DFT results

Sn3SiGe (Imm2) by AM05 (remark: doubtful: it includes the strain energy of another functional's geometry) => mixing energy relative to Sn3Si2 and Sn3Ge2 in the Imm2 structure 1.741 meV atom⁻¹